[GGA-PBEsol] Y3PdCu2 (No. 123), (110) facet, slab thickness = 9.7 Å: density of states within about 0.2 eV of the Fermi level = 0.853 states/eV per atom
[r²SCAN] RhSn2 (I4/mcm), (101) surface, 10.6 Å film: density of states within about 0.2 eV of the Fermi level = 0.546 states/eV per atom
[HSE] Pd2AuZn, (110) film, about 9 Å thick, with Ag for the outermost Au: density of states within about 0.2 eV of the Fermi level = 0.191 states/eV per atom
[HSE] Ca2ScPd3 (P4/mmm), (110) surface, 9.5 Å film: density of states within about 0.2 eV of the Fermi level = 0.371 states/eV per atom
[r2SCAN+SOC] TaPd (No. 123), (101) facet, slab thickness = 11.5 Å: density of states within about 0.2 eV of the Fermi level = 0.959 states/eV per atom
[r2SCAN-L] BaMoSbO6 (No. 149): density of states within about 0.2 eV of the Fermi level = 0.298 states/eV per atom
[N12] Hf3Co2Au3 (No. 189), (10-10) facet, slab thickness = 6.0 Å: density of states within about 0.2 eV of the Fermi level = 0.692 states/eV per atom
[HSE] Y5GaAl4 (P4/mmm), (110) surface, 7.5 Å film: density of states within about 0.2 eV of the Fermi level = 0.658 states/eV per atom
[r²SCAN] In3PSb2 (No. 164), (11-20) facet, slab thickness = 8.0 Å: density of states within about 0.2 eV of the Fermi level = 0.485 states/eV per atom
[GGA-PBEsol] Pt2Ni (No. 139), (001) facet, slab thickness = 16.5 Å: density of states within about 0.2 eV of the Fermi level = 1.465 states/eV per atom, spin polarisation near the Fermi level = -37.79 %, largest spin moment on one atom = 0.843 μB, orbital moment of the most magnetic element = 0.023 μB
[HSE] VPtB (No. 63), (001) facet, slab thickness = 5.8 Å: density of states within about 0.2 eV of the Fermi level = 0.423 states/eV per atom
[GGA-PBEsol] ScAuIn (No. 187), (11-20) facet, slab thickness = 11.6 Å: density of states within about 0.2 eV of the Fermi level = 0.931 states/eV per atom
[GGA-PBEsol] Ru2IrSi3 (No. 123): density of states within about 0.2 eV of the Fermi level = 0.518 states/eV per atom, shear modulus (Hill average) = 69.95 GPa, Young's modulus (Hill average) = 193.5 GPa, elastic constant C11 = 323.3 GPa, elastic constant C12 = 294.2 GPa, elastic constant C13 = 205.4 GPa
[SG4] Y3CuZn2 (No. 123): density of states within about 0.2 eV of the Fermi level = 0.955 states/eV per atom
[HISS] PdNi4 (No. 139), (101) facet, slab thickness = 10.1 Å (remark: doubtful: the cells may be in different spin or electronic states, so their differences needn't come from the stated change): density of states within about 0.2 eV of the Fermi level = 0.228 states/eV per atom, spin polarisation near the Fermi level = -8.47 %, largest spin moment on one atom = 0.998 μB
[HSEsol] Ti2Pt2In, (100) film, about 7 Å thick (on the ordered crystal's own axes), with Au for the outermost Pt: density of states within about 0.2 eV of the Fermi level = 0.742 states/eV per atom